We ran DFT-r2SCAN on trigonal LiSbS2 in P3m1, no. 156 and found that its volume is 25.6 Å³/atom. We ran vdW-DF-C09 on tetragonal ordered Cd0.5Zn0.5O in P4/mmm, no. 123 and found that its volume is 11.9 Å³/atom. When TiWTa2 in C2/c is calculated with PET-OMAD-S (machine-learned potential), the volume is 16.7 Å³/atom. We ran DFT (LDA) on MgSnCSe in R3m and found that its volume is 21.5 Å³/atom.